DFT results

| formula | symmetry | theory | density [g cm⁻³] | E_hull (compound itself excluded from the hull) [meV atom⁻¹] | crystal binding energy relative to isolated atoms [eV atom⁻¹] | DOS at E_F [per eV per atom] |
|---|---|---|---|---|---|---|
| tetragonal NiGaSi | P4/nmm, #129 | DFT (r2SCAN) | 6.28 | -4 | 4.43 | 0.30 |
| trigonal BaThCuZnSi2 | P3m1, #156 | DFT (r2SCAN) | 6.59 | 28 | 4.33 | 0.48 |